Computed values

crystal & symmetry & method & formation energy per atom [eV atom⁻¹] \\
\hline
MgGeSbAsO8 & Cm & optB88-vdW & -1.70 \\